## bare Cu₂O (111) substrate, Si atom (in H2ISi; bonded to 2 H and I, and to O of the surface) of reacted SiH2I2 (split into H2ISi (on Cu and O) and I (on Cu)), surface coverage 0.81 nm⁻²
r2SCAN on r2SCAN+rVV10 geometries results
remark: another termination may be more stable; the surface is metastable, as it has a lower form; includes a rearrangement of the slab; other products may be lower
ground-state Bader charge of Si: 2.62 e

## bare Al(111), Si atom (in SiH2; bonded to 2 H, and to 3 Al of the surface) of the adsorbed product of the step SiH2Cl* → SiH2* + Cl* (earlier: SiH2Cl2 dissociates at its bond to Cl), coverage 0.91 per nm²
r2SCAN on r2SCAN+rVV10 geometries results
remark: the product may have lower forms
ground-state Bader charge of Si: 0.21 e
Bader charge of Si with the core hole (hole charge included): -0.29 e
core-hole-induced increase in the adsorbate's Bader electron count (overestimates CT): 0.85

## Si(100)-(2×1), with one H on each dimer atom, surface Si atom (bonded to 3 Si, and to Ni of the adsorbate; level with the adsorbate-free surface's top heavy atom) beside the adsorbed product of the step Si-H* + Ni(iPr-amd)2 → Si-Ni(iPr-amd)* + HiPr-amd (iPr-amd = N,N'-diisopropylacetamidinato), coverage 0.85 per nm²
r2SCAN on r2SCAN+rVV10 geometries results
remark: the product may have lower forms
ground-state Bader charge of Si: 0.14 e
Bader charge of Si with the core hole (hole charge included): -1.24 e

## H-terminated Si₀.₅Ge₀.₅(100)-(2×1) (one H per dimer atom), surface Si atom (bonded to H, Si and Ge, and to N of the adsorbate; level with the adsorbate-free surface's top heavy atom) beside reacted Al(NMe2)3 (inserted into a surface Ge-Si bond), surface coverage 0.82 nm⁻²
r2SCAN on r2SCAN+rVV10 geometries results
remark: one random arrangement of the alloy; other products may be lower
ground-state Bader charge of Si: 1.25 e
Bader charge of Si with the core hole (hole charge included): 0.45 e

## bare InP (110) substrate, Si atom (in Cl2HSi; bonded to H and 2 Cl, and to P of the surface) of reacted SiHCl3 (split into Cl2HSi (on P) and Cl (on In)), surface coverage 0.68 nm⁻²
r2SCAN on r2SCAN+rVV10 geometries results
remark: other products may be lower
ground-state Bader charge of Si: 2.56 e
Bader charge of Si with the core hole (hole charge included): 1.41 e
core-hole-induced increase in the adsorbate's Bader electron count (overestimates CT): 1.11

## purple gold (AuAl₂) in Fm3̄m, substitutional Si on the Al site
DFT-r2SCAN results
q_Bader(Si): 0.47 e
local magnetic moment on Si: 0 μB
relaxation volume: -2.6 Å³
shortest Si-Au interatomic distance: 2.56 angstrom
shortest Si-Al interatomic distance: 3.03 angstrom

## hexagonal lanthanum(III) oxide in P3̄m1, F–Si complex (F_O–Si_La), charge +2, on the O site with 6 La at 2.73 Å, atom: Si with 4 O at 1.65 to 1.68 Å, part of the defect
DFT-r2SCAN results
ground-state Bader charge of Si: 3.15 e

## pristine Ta(110), Si atom (in SiH3; bonded to 3 H, and to 3 Ta of the surface; one of 2 alike) of the adsorbed product of the step Si2H6 → SiH3* + SiH3*, surface coverage 0.81 nm⁻²
r2SCAN on r2SCAN+rVV10 geometries results
remark: the product may have lower forms
ground-state Bader charge of Si: 1.11 e
Bader charge of Si with the core hole (hole charge included): 0.19 e
core-hole-induced increase in the adsorbate's Bader electron count (overestimates CT): 1.01